DFT results

Q: What does DFT (PBEsol) give for cubic CuLi2P (Fm-3m, #225)?
A: The ΔEf is -0.30 eV atom⁻¹.

Experiment gives GaAs0.6Sb0.4 (alloy, F-43m) a band gap of 0.95 eV (298 K, E0 transition; flash-evaporated films and bulk samples, optical measurement).
Q: What does DFT (PBEsol) give for rhombohedral ordered GaAs0.6Sb0.4 (R3m, #160) (-0.5% (0001) biaxial strain)?
A: The calculated energy gap is 0.00 eV.

Q: What does HSE06@PBE give for a sheet of ordered ZrSnTe0.5S1.5Se2?
A: The calculated energy gap is 0.66 eV.

Task: estimate the DFT (PBEsol) result for a sheet of C (+1% uniaxial strain in its plane, at right angles to a shortest lattice vector).
Answer: E_vac − EF 4.34 eV

Task: estimate the PBE+D3(BJ) result for monoclinic ScSbSeTe2 (P21/m, #11).
Answer: orientationally averaged effective hole mass (harmonic average) 0.366 m0

Q: What does DFT (PBEsol) give for Ag2In2SeTe3 (C2)?
A: The a is 13.96 Å, the unit cell dimension b is 6.340 Å, the lattice constant c is 6.317 Å, the D_calc is 6.014 g/cm³, the mean nearest-neighbour distance is 2.666 Å and the conventional unit-cell parameter β is 116.4 deg.

Q: What does DFT (PBEsol) give for tetragonal ordered Ga0.5Al0.5P (P-4m2, #115) (same cell size and shape as GaAlAs2) (remark: without LO-TO splitting)?
A: The highest Γ-point phonon frequency is 375 cm⁻¹.

Task: estimate the rigid-ion Morse (force field) result for orthorhombic ordered Sr0.5Ca0.5TiO3 (Cmcm, #63) (-2.25% (010) biaxial strain).
Answer: V/N 11.5 Å³ per atom